* Y-Rh-Ga compound Y3Rh5Ga2 in No. 127: r2SCAN meta-GGA shear modulus G 56.5 GPa, Young's modulus of elasticity 149 GPa, Poisson's ratio (μ) 0.32, calculated density 8.58 g/cm³, inverse volume compressibility 135 GPa, universal anisotropy factor AU 0.10
* Mn-Co-Ni-Ga compound MnCo2NiGa4 in No. 166: r2SCAN meta-GGA shear modulus G 51.0 GPa, Young's modulus of elasticity 138 GPa, Poisson's ratio (μ) 0.35, calculated density 8.54 g/cm³, inverse volume compressibility 157 GPa, universal anisotropy factor AU 3.3
* BaTiO3 (barium titanate) in No. 194: r2SCAN meta-GGA shear modulus G 71.9 GPa, Young's modulus of elasticity 183 GPa, Poisson's ratio (μ) 0.27, calculated density 5.70 g/cm³, inverse volume compressibility 133 GPa, universal anisotropy factor AU 0.40 [expt.: BaTiO3 (P4mm): Young's modulus = 110 GPa (ceramic, poled), Poisson's ratio = 0.34 (296 K), bulk modulus = 174 GPa; BaTiO3 (phase not stated): density = 5.9873 g/cm³ (powder, X-ray density, calcined at 900 C, X-ray diffraction); BaTiO3 (tetragonal, P4mm): shear modulus = 67 GPa (polycrystal, 293 K, isotropic average from single-crystal data)]
* Ba2CuWO6 in C2/m: r2SCAN meta-GGA shear modulus G 45.2 GPa, Young's modulus of elasticity 119 GPa, Poisson's ratio (μ) 0.32, calculated density 7.38 g/cm³, inverse volume compressibility 108 GPa, universal anisotropy factor AU 0.97
* titanium vanadium oxide Ti2V4O9 in No. 165: r2SCAN+U shear modulus G 96.0 GPa, Young's modulus of elasticity 250 GPa, Poisson's ratio (μ) 0.30, calculated density 4.77 g/cm³, inverse volume compressibility 209 GPa, universal anisotropy factor AU 0.09
* BiCdSe2I in C2/m: r2SCAN+rVV10 shear modulus G 18.2 GPa, Young's modulus of elasticity 46.9 GPa, Poisson's ratio (μ) 0.29, calculated density 6.91 g/cm³, inverse volume compressibility 36.4 GPa, universal anisotropy factor AU 0.48
* CaTeO4 (calcium tellurate) in No. 60: r2SCAN meta-GGA shear modulus G 44.3 GPa, Young's modulus of elasticity 115 GPa, Poisson's ratio (μ) 0.30, calculated density 4.63 g/cm³, inverse volume compressibility 91.7 GPa, universal anisotropy factor AU 0.72
* calcium platinum germanide Ca3Pt3Ge in No. 12: r2SCAN meta-GGA shear modulus G 25.7 GPa, Young's modulus of elasticity 69.1 GPa, Poisson's ratio (μ) 0.34, calculated density 8.38 g/cm³, inverse volume compressibility 73.2 GPa, universal anisotropy factor AU 0.45